DFT results

compound, symmetry, case, method, remark, isotropic hyperfine coupling constant of ¹⁷⁷Hf [MHz], dipolar ¹⁷⁷Hf hyperfine coupling constant T (A∥ = a_iso + 2T) [MHz]
polar orthorhombic HfO2, Pca21, "(C_O–C_O) defect complex, charge -1, spin 1/2, on the O site with 4 Hf at a mean 2.18 Å and the O site with 4 Hf at a mean 2.18 Å, about C1 symmetry, nucleus: Hf with 6 O at 2.05 to 2.42 Å and 1 C at 2.52 Å, 2.52 Å from the atom with the most spin", DD-PBE0 on HSE06 geometries, "hardly checked against measurements for such a metal; the electron may be partly the host's own; the orbital term is left out, and may be large; the isotropic part lacks core polarization", 50.6, 6.32